GGA-PBEsol gives PbZr3O8 in I-42m an electron effective mass of 0.84 m_e.

GGA-PBEsol gives ZnHgMg2TeS3 in Cm an electron effective mass of 0.16 m_e.